1. ordered In₀.₂₅Al₀.₅Ga₀.₂₅As₀.₅Sb₀.₅ (Cm): r2SCANh (remark: doubtful: it includes the strain energy of another functional's geometry) formation energy referenced to the Cm phases of InAl₃As₂Sb₂ and InGa₃As₂Sb₂ -9.005 meV per atom